First-principles data

r2SCAN+D3(BJ)-ATM predicts that CuAg2C3N3S3 [Cm] (biaxially strained by +1.2% in the (001) plane) has an average high-frequency dielectric constant of 3.685 and a static refractive index n(0) averaged over directions of 1.920. r2SCAN+D3(BJ)-ATM predicts that Rb6OTe2 [P-3m1] has an average high-frequency dielectric constant of 3.725 and a static refractive index n(0) averaged over directions of 1.930. GGA-PBEsol predicts that Cs2GeCl2I2 [I4/mmm] (lattice fixed to that of Cs2SnCl2I2) (remark: doubtful: two programs disagree under PBEsol) has an average high-frequency dielectric constant of 4.308 and a static refractive index n(0) averaged over directions of 2.076. r²SCAN gives RbMg3ZnPAs2 [Pmm2] an average high-frequency dielectric constant of 6.947 and a static refractive index n(0) averaged over directions of 2.636. GGA-PBEsol predicts that BaZrN2 [P4/nmm] (at 12 GPa) (remark: doubtful) has an average high-frequency dielectric constant of 8.861 and a static refractive index n(0) averaged over directions of 2.977. r2SCAN+D4 gives ordered CaSe0.2S0.6Te0.2 [Cm] an average high-frequency dielectric constant of 4.976 and a static refractive index n(0) averaged over directions of 2.231. r2SCAN+D3(BJ)-ATM predicts that ZrNb3O6 [R-3] has an average high-frequency dielectric constant of 6.374 and a static refractive index n(0) averaged over directions of 2.525. GGA-PBEsol predicts that RbKAuAs [P21/m] (remark: doubtful) has an average high-frequency dielectric constant of 7.343 and a static refractive index n(0) averaged over directions of 2.710. HLE16 gives K2AgAs [Cmcm] an average high-frequency dielectric constant of 5.076 and a static refractive index n(0) averaged over directions of 2.253. GGA-PBEsol predicts that MgZn3Te2SSe [Amm2] (remark: doubtful) has an average high-frequency dielectric constant of 7.349 and a static refractive index n(0) averaged over directions of 2.711. AM05 predicts that Cd3Te2Cl2 [I213] has an average high-frequency dielectric constant of 6.247, a static refractive index n(0) averaged over directions of 2.499 and a Δn (ne − no) of 0.000. GGA-PBEsol predicts that AuBO2 [Fmmm] (remark: doubtful) has an average high-frequency dielectric constant of 4.911 and a static refractive index n(0) averaged over directions of 2.216.